First-principles data

Compound	Symmetry	System	Method	Remark	ΔEf [eV]
CaLa2In	P4/mmm	neutral La-on-In antisite, 32-atom cell, from the pure elements	DFT (PBEsol)	-	1.91
RhCu₂Al₃	P3̄m1	neutral Al-on-Rh antisite, 36-atom supercell, referenced to the pure elements	DFT (PBEsol)	doubtful	3.03
NaCuZr₂F₁₁	P1̄	neutral Na-on-Zr antisite, 30-atom supercell, referenced to the pure elements	SevenNet-l3i5 (machine-learned potential)	-	12.50
La₃CdAlS₇	P6₃	neutral S-site vacancy (site 2 of 3), 24-atom supercell, referenced to the pure elements	WC	doubtful: it includes the strain energy of another functional's geometry	2.94
MgPdGa	P6̄m2	neutral Ga-on-Pd antisite, 36-atom supercell, referenced to the pure elements	optB88-vdW	doubtful: it includes the strain energy of another functional's geometry	1.34
TlCdSbCl6	P312	neutral Cl vacancy, 27-atom cell, from the pure elements	DFT (PBEsol)	-	2.67
Sn8GeSi7	P-4	neutral Sn vacancy (site 1 of 4), 32-atom cell, from the pure elements	DFT (r2SCAN)	-	3.36
Pd2AuSnSb	P3m1	neutral Sb vacancy, 30-atom cell, from the pure elements	r2SCAN+SOC	doubtful: it includes the strain energy of another functional's geometry	1.12
CsNa₂CuO₂	I4/mmm	neutral Cs-site vacancy, 30-atom supercell, referenced to the pure elements	DFT (PBEsol)	-	1.28
Cs₂TaBr₆	Fm3̄m	neutral Ta-site vacancy, 36-atom supercell, referenced to the pure elements	rev-vdW-DF2	doubtful: it includes the strain energy of another functional's geometry	3.35
Ga₅Al₂PAs₆	I4̄m2	neutral native P interstitial, 28-atom supercell, referenced to the pure elements	DFT (PBEsol)	-	2.67
Fe₂Pt₂PdNi₃	P4mm	neutral Ni-on-Pt antisite, 32-atom supercell, referenced to the pure elements	PET-OMat-S (machine-learned potential)	-	0.16
La5Y3S8	R-3m	neutral Y-on-La antisite (site 1 of 3), 32-atom cell, from the pure elements	hybrid DFT (HSE06)	doubtful: it includes the strain energy of another functional's geometry	0.22
Ba₂VS₄	P2₁/m	neutral S-site vacancy (site 1 of 3), 28-atom supercell, referenced to the pure elements	DFT (PBEsol)	-	3.52
TlCuSe	P4/nmm	neutral F interstitial, 24-atom supercell, referenced to the pure elements	PET-MAD-S 1.6 (machine-learned potential)	doubtful: it includes the strain energy of another functional's geometry	-3.14
RbTlS5	Cm	neutral S vacancy (site 1 of 3), 28-atom cell, from the pure elements	DFT (r2SCAN)	-	0.32